## gaseous Co(acac)(C4H6), C4H6: butadiene, acac: acetylacetonato
PBE0-D3(BJ) results
remark: a ground state's spin is unsure
dipole moment: 1.42 D
HOMO energy: -5.73 eV
calculated HOMO-LUMO gap: 4.44 eV
zero-point energy: 526.6 kJ/mol
standard entropy at 298 K: 490 J/(mol K)
harmonic wavenumber of the strongest infrared band: 1647 cm-1